According to r2SCAN+rVV10, Sc3Sb2S (space group P-3m1) has an electric field gradient Vzz at the Sb site of -1.00 10²¹ V/m², an asymmetry parameter of the electric field gradient at the antimony site of 0.00 and a highest ¹²¹Sb NQR frequency of 4.00 MHz.